Calculated properties

## AgGa2Te4 (P-42m)
r2SCAN+rVV10 results
DOS at the Fermi level (SOC included): 0.42 per eV per atom

## AlGaRuNi (Pmmm, no. 47)
r2SCAN results
ε2 at 3 eV excluding the intraband (Drude) term: 11
ε2 at 5 eV excluding the intraband (Drude) term: 6.0

## HfGaTe (P4/nmm, no. 129)
HSE06 results
theoretical Eg: 0.00 eV

## AgLaP₄O₁₂ (P2₁/c, no. 14)
HSE06 results
theoretical Eg: 5.77 eV

## GeNb₂O₆ (R3m, no. 160)
r2SCAN results
energy above hull (E_hull): 75 meV/atom
cohesive energy: 6.23 eV atom⁻¹
crystallographic density Dx: 4.81 g/cc

## La2MnCrO6 (P-1)
HSE06 results
theoretical Eg: 2.57 eV

## Ga₃Pd₄Mg (R3, no. 146)
r2SCAN results
width of the energy range where the principal components of Re ε differ in sign: 0.00 eV
average interband contribution to Im(ε) in the 800–2500 nm range: 31

## MgRhB (P6222)
r2SCAN results
Re(ε) at 633 nm: 7.4
imaginary permittivity ε″ at 633 nm: 20